Simulation summary

Task: estimate the DD-PBE0 on HSE06 geometries result for a complex of substitutional aluminum and substitutional platinum (Al_Si–Pt_Si) in diamond cubic elemental silicon (space group Fd-3m) (charge 0, spin 1/2, about C1 symmetry, nucleus: Si with 3 Si at 2.34 to 2.36 Å and 1 Pt at 2.35 Å, with the most spin) (remark: the isotropic part lacks core polarization).
Answer: ²⁹Si isotropic hyperfine coupling constant -53.5 MHz and silicon-29 dipolar hyperfine coupling constant (A∥ − A_iso)/2 -22.8 MHz